Simulation summary

## Al2CuMgPd2Y3 (Amm2, #38)
PET-MAD-S 1.6 (machine-learned potential) results
lowest Γ-point phonon frequency excluding acoustic modes (imaginary reported as negative): 87.77 cm-1

## Ni2Pd13 (P-1, #2)
MEAM (force field) results
lowest Γ-point phonon frequency excluding acoustic modes (imaginary reported as negative): 84.51 cm-1